Simulation summary

formula & system & theory & remark & average reaction energy per adsorbate (uncoated surface and gas as reference, negative = favourable) [eV] \\
\hline
uncoated RuO₂(110) substrate & ordered monolayer of the phosphonic acid C8H19O3P (R-PO(OH)2 → RPO3H* + H*, R = octyl, H* on a surface anion), areal density 3.4 nm⁻², 2-molecule supercell & optB88-vdW on rev-vdW-DF2 geometries & not checked against measurements; r2SCAN+rVV10's magnetism here may be an artefact; without spin, though the layer may be magnetic & -4.00 \\